crystal & space group & case & method & remark & result \\
\hline
Lu2Ni2Al & Immm, no. 71 & - & r2SCAN + spin-orbit coupling & not checked against measurements & Sharvin conductance per unit area through the (001) plane 0.513 ×10¹⁵ S/m²; Sharvin conductance per unit area through the (100) plane 0.663 ×10¹⁵ S/m²; Sharvin conductance per unit area through the (010) plane 0.345 ×10¹⁵ S/m²; Sharvin conductance per unit area through the (110) plane 0.585 ×10¹⁵ S/m²; Sharvin conductance per unit area through the (101) plane 0.675 ×10¹⁵ S/m²; Sharvin conductance per unit area through the (011) plane 0.406 ×10¹⁵ S/m² \\
OOH adsorbed on the Ir(111) surface precovered with 2.9 × 10^14 CH2CHCH2/cm² & - & 1.03 nm² cell & rev-vdW-DF2 & this method missed its lab check on clean surfaces; an adsorbed state may be short-lived & formation energy relative to H2O(g) and H2(g) 3.15 eV \\
hydroxylated monoclinic HfO2 (-111) facet with 2.3 terminal OH and 2.3 μ-OH groups per nm² & - & C atom (in C2CoNO3; bonded to O and Co; one of 2 alike) of the adsorbed product of the step Co(CO)3(NO) → Co(CO)2(NO)* + CO, coverage 0.76 per nm² & PBEsol ΔSCF on r2SCAN+rVV10 geometries & its lab check passed, but had no case like this; the product may have lower forms; less sure, as electrons probably drifted into a level that the hole pulls down & binding energy E_b of the carbon 1s level with respect to the vacuum level of the surface without adsorbates (calibrated to one measured line) 292.00 eV \\
a-In–Ga–Zn–O with cation ratio In:Ga:Zn = 1:3:6 & - & Zn atom (bonded to 4 O at 1.92 to 2.03 Å), defect-free, quenched sample 8 & r²SCAN & such values missed their lab check; a learned potential made the glass & ⁶⁷Zn quadrupole coupling C_Q (eQV_zz/h) 16.0 MHz; η (EFG) 0.63 \\
reaction Zr(N(CH3)2)3(Cp)* + H* → Zr(N(CH3)2)3* + CpH* on Al-terminated D023-ZrAl3(110) & - & - & RPBE//rev-vdW-DF2 & this method puts whole depositions too far uphill & reaction energy for separately adsorbed reactants and products -0.67 eV \\
alpha-quartz silica & P3221, no. 154 & Ga_{Si}–S_{O} complex, charge 0, spin 1/2, about C1 symmetry, nucleus: O with 2 Si at 1.62 Å, 3.35 Å from the atom with the most spin & HSE & - & principal component of A(¹⁷O) with the smallest absolute value -3.34 MHz; intermediate-magnitude principal value of the ¹⁷O hyperfine tensor -3.37 MHz; largest-magnitude principal value of the ¹⁷O hyperfine tensor -7.87 MHz; core-polarization contribution to the ¹⁷O isotropic hyperfine coupling constant 0.97 MHz \\
a-GaZnO (Ga:Zn = 1:1) & - & O atom (neighbours Ga at 1.83 Å (which has 4 O), Zn at 1.92 Å (3 O), Zn at 1.92 Å (4 O); 2.86 Å from the defect) at an O vacancy (charge 0; the missing O was bonded to 1 Ga and 2 Zn; nearest metals Ga at 1.5 Å, Zn at 1.6 Å, Zn at 1.7 Å, Zn at 3.5 Å and Zn at 3.6 Å) & LAK with a full core hole on r2SCAN geometries & such values missed their lab check; a learned potential made the glass & O K-edge NEXAFS onset shift referenced to the same atom without the defect -0.19 eV; ΔE_centroid (O K-edge XAS, relative to the same atom without the defect) 0.02 eV \\
Os2Al3 & I4/mmm & free-standing 1.88 nm thick (101) film, 31 atomic layers, both faces Al-terminated and cut 0.59 Å above the next Al layer, 300 K, current along [010] & RPBE on rescaled r2SCAN geometries & not checked against measurements; functionals differ widely on its moments & ballistic conductance per unit width at E − E_F = -0.2 eV 14.3 G₀/nm; ballistic conductance per unit width at E − E_F = -0.1 eV 13.1 G₀/nm; ballistic conductance per unit width at E − E_F = +0.1 eV 10.8 G₀/nm; ballistic conductance per unit width at E − E_F = +0.2 eV 9.85 G₀/nm \\
ordered Hf0.5Zr0.5O2 & Pc, no. 7 & Pt_{Hf} defect, polar orthorhombic phase, Hf and Zr in alternate (001) planes, charge +1, spin 1/2, about C1 symmetry, nucleus: O with 1 Pt at 2.03 Å, 2 Zr at 2.13 to 2.28 Å and 1 Hf at 2.47 Å, 3.16 Å from the atom with the most spin & r2SCAN on HSE06 geometries & - & e²qQ/h for ¹⁷O -6.38 MHz; spin-up minus spin-down electron count in the atom's Voronoi cell 0.055 electrons \\
aluminum diffusion along the [001]-tilt Σ13 (510) symmetric grain boundary in bcc Mo & - & - & r²SCAN & this method missed its lab check & segregation energy relative to the most stable site in bulk Mo (negative = favourable) -0.30 eV \\
Ti2AlN & P63/mmc, no. 194 & O_{i} defect, under 1 bar of O2, if no compound forms & RPBE on rescaled r2SCAN geometries & not checked against measurements; beyond the dilute limit, so only a formal value & log10 of the equilibrium concentration of dissolved O in atoms per host atom at 100 °C 35.3; log10 of the equilibrium concentration of dissolved O in atoms per host atom at 400 °C 17.2; log10 of the equilibrium concentration of dissolved O in atoms per host atom at 800 °C 8.9 \\
gaseous AsH2(NiPr2) & - & name: (diisopropylamino)arsine & PBE0-D3(BJ)//ωB97X-D3(BJ) & not checked against measurements; the ion is at best metastable & ionization energy (adiabatic) 7.16 eV; adiabatic electron affinity (EA_a) -0.52 eV; anion VDE 1.06 eV \\
reaction AlI3* → AlI2* + I* on Al-terminated γ-TiAl(110) precovered with 8.8 Cl per nm² & - & 1.37 nm² cell & optB88-vdW//rev-vdW-DF2 & the same calculation in rev-vdW-DF2 missed its lab check on clean surfaces' barriers; the layer has a lower arrangement that the search missed; the surface itself rearranges; the layer rearranges into a higher form than its reference, and a lower one may exist; the search may have missed a lower arrangement of the layer; may include a further rebuilding of the surface; the layer is metastable; any barrier to entering the layer is left out & apparent activation energy relative to the gas-phase reactant -0.88 eV \\
cubic gallium arsenide & - & W_{Ga} defect, net spin 2 μB at charge +1 and 1 μB at charge 0 & r²SCAN & the spin is unsure; from an extrapolated curve; such barriers missed their lab check, and real ones can be far lower & electron capture barrier E_b (classical, CCD, initial charge state q = +1) 0.06 eV \\
amorphous In2O3 & - & reaction In-O + NH3 → In-NH2 + H-O of one molecule with one In-O bond, at one 2.1 Å bond picked for a low transition state, with the attacked In bonded to 5 O, and the leaving O to 4 In at angles of 109°, 122° and 123° to the bond & PBE0-D3(BJ) on r2SCAN+rVV10 geometries & the same calculation in r2SCAN+rVV10 missed its lab check on reaction energies; a learned potential made the glass; other bonds change too; the search is unsure in glasses with a metal; includes a lasting rearrangement of the glass & energy of reaction from the separated gas molecule and glass, negative when energetically favored 0.41 eV \\
a-In–Ga–Zn–O with cation ratio In:Ga:Zn = 4:2:3 & - & O atom (neighbours Ga at 1.81 Å (which has 4 O), Zn at 1.91 Å (4 O), In at 2.24 Å (5 O); 3.52 Å from the defect) at an O vacancy holding one H (charge -1; as H on metal; the missing O was bonded to 2 In and 2 Zn; nearest metals In at 1.7 Å, In at 2.1 Å, Zn at 2.3 Å, Zn at 2.3 Å and In at 3.2 Å) & r2SCAN ΔSCF & not checked against measurements; a learned potential made the glass; metals trap two of the electrons, and in HSE06 such forms are almost never as stable as charge +1; without the cell's charged background, about 0.2 eV higher per unit of positive charge & XPS chemical shift ΔE_b of the O 1s level relative to its mean in the defect-free film -0.32 eV \\
one O atom on free-standing monolayer 1H-MoS2 with one S vacancy in the upper face & - & - & r2SCAN+rVV10 & r2SCAN+rVV10 missed the one such barrier measured; bonds of the sheet break open; the guest pulls one of the sheet's atoms from its place & E_TS for permeation (relative to the free atom) -0.73 eV; energy relative to ½ O2 at the transition state for passing through 2.07 eV; energy at the transition state for passing through, with respect to adsorption on the pristine sheet 2.65 eV \\
4H-silicon carbide & P63mc, no. 186 & P_{C}–H_{i} complex, on the hexagonal site of C, net spin 0 μB at charge +2 and 1 μB at charge +1, in a metastable form at charge +2 & r²SCAN & one charge is never the lowest (negative U); the pair isn't bound at some charges & configuration coordinate displacement ΔQ for the +2/+1 transition 2.11 amu^½ Å; maximum atomic displacement between charge states +2 and +1 1.34 angstrom \\
Re(0001) (clean surface) & - & ordered monolayer of the phosphonic acid C8H19O3P (R-PO(OH)2 → RPO3H* + ½ H2, R = octyl) & BEEF-vdW on rev-vdW-DF2 geometries & not checked against measurements; a small difference, which magnifies errors & differential reaction energy per molecule from 3.81 to 4.36 molecules/nm² (negative = favorable) -2.1 eV; differential reaction energy per molecule from 4.36 to 5.08 molecules/nm² (negative = favorable) -1.3 eV \\
hydroxylated hexagonal La2O3(0001) (10.0 OH/nm²) & - & surface O atom (bonded to 5 La; 3.3 Å below the adsorbate-free surface's top heavy atom) beside the adsorbed product of the step O-H* + AlCl3 → O-AlCl2* + HCl, coverage 0.83 per nm² & HSE06 ΔSCF on r2SCAN+rVV10 geometries & its lab check passed, but had no case like this; one of several forms of this termination; the surface is metastable, as it has a lower form; the product may have lower forms; a little less sure, as it converged slowly & binding energy E_b of the oxygen 1s level with respect to the vacuum level of the surface without adsorbates (calibrated to one measured line) 531.51 eV \\
perovskite SrTiO3 with 6 Nd for Sr and 6 Al for Ti in 8 formula units & - & one quasi-random cell, stress-free, space group Amm2 & DD-PBE0 on r2SCAN+rVV10 geometries & not checked against measurements; 4f levels left out & calculated energy band gap 4.78 eV \\
protonolysis reaction Al(NH2)Cl2(g) + NH3(g) → Al(NH2)2Cl(g) + HCl(g) & - & - & ωB97X-D3(BJ) & - & r(Al–N) for the bond formed in the first product 1.76 angstrom; first-product Mayer bond order for the newly created Al–N bond 1.23; first product's Hirshfeld charge on aluminum 0.58 e; new H–Cl bond length in the second product 1.28 angstrom; H-Cl Mayer BO (bond formed, product 2) 0.99 \\
amorphous Ga-Zn oxide (Ga:Zn = 5:1) & - & O atom (bonded to 3 Ga; 2.90 Å from the defect) at interstitial H (charge -1; as a hydroxyl; nearest metals Ga at 2.4 Å, Ga at 2.5 Å, Ga at 2.6 Å, Ga at 2.6 Å and Ga at 2.9 Å) & HSE06 on r2SCAN geometries & such values missed their lab check; a learned potential made the glass; metals trap two of the electrons; includes a lasting rearrangement of the glass & ¹⁷O quadrupolar coupling constant C_Q 5.69 MHz \\
a-In–Ga–Zn–O with cation ratio In:Ga:Zn = 3:2:1 & - & Ga atom (bonded to 4 O; 3.72 Å from the defect) at interstitial H (charge +1; as a hydroxyl; nearest metals In at 2.3 Å, In at 2.5 Å, In at 2.6 Å, Zn at 2.7 Å and In at 2.8 Å) & LAK on r2SCAN geometries & such values missed their lab check; a learned potential made the glass & C_Q(⁷¹Ga) 15.5 MHz \\